Calculated properties

At the DFT (PBEsol) level, the band of the Si-O stretch of OH bonded to Hf and Si (one mode per cell) at the reacting site before the step (O)2HfCl2* + H2O → (O)2HfCl(OH)* + HCl (earlier: HfCl4 binds at O-H and loses Cl as HCl, then the grafted group loses Cl as HCl to another O-H) on amorphous SiO2 with 4.1 OH per nm² (1.5 nm² cell) (remark: not checked against measurements; one small patch, and a learned potential made the glass; rough, from few k-points) shows an IR band intensity per simulation cell (sum over both field directions parallel to the surface) of 360 km/mol.